Computed values

Task: estimate the rev-vdW-DF2 result for an adlayer of NO on the Al-terminated (100) surface of NiAl (A = 1.0 nm²) (remark: not checked against measurements).
Answer: mean adsorption energy per adsorbate at 1.0 per nm² (negative values mean binding) -3.98 eV, mean adsorption energy per adsorbate at 3.0 per nm² (negative values mean binding) -3.86 eV and mean adsorption energy per adsorbate at 6.0 per nm² (negative values mean binding) -3.79 eV

Q: What does RPBE//rev-vdW-DF2 give for an adlayer of dmbd on Al/Ru-terminated RuAl(110) (1.01 nm² cell, dmbd: 2,3-dimethylbutadiene) (remark: not checked against measurements; a forced packing, past saturation)?
A: The mean adsorption energy per adsorbate at 3.9 per nm² (negative values mean binding) is 1.10 eV.